Computed values

α-cristobalite SiO2(101) surface with 4.9 single silanol groups per nm², band of the O-H stretch of hydrogen-bonded OH bonded to Si (the lower in wavenumber of 2 such; one mode per cell) at the reacting site after the step O-H* + SiMe3(NEt2) → O-SiMe2(NEt2)* + CH4, 1.6 nm² cell by rev-vdW-DF2 (remark: the product may have lower forms) => average length of the stretching bonds 1.048 angstrom
the first intermediate in the aqueous oxidation of the Si-Si bond of Si(OH)3-SiH2CH3 (a cluster model of carbon-doped silicon) by peracetic acid, 3 further explicit waters, etchant at 1 mol/L, multistep oxidation; at this point: adduct by B3LYP-D4/C-PCM => Si(central)–Si(leaving) bond length 2.376 angstrom
gas-phase reaction Al(CH3)Br2 → AlBr + CH3Br by PBE0-D3(BJ) (remark: the same calculation in ωB97M-V missed its lab check on main-group barriers) => transition-state entropy relative to reactants at 298 K and 1 bar, one step 5 J/(mol K)
gas-phase reaction of the rhodium amidinate complex Rh(Me-amd)(CO)2 with atomic chlorine to form Rh(CH3NC(CH3)NCH2)(CO)2 and HCl, Me-amd: N,N'-dimethylacetamidinate by PW6B95-D3(BJ)//ωB97X-D3(BJ) (remark: the same calculation in ωB97M-V missed its lab check on transition metals' reaction enthalpies) => enthalpy of reaction at 298 K -79.4 kJ/mol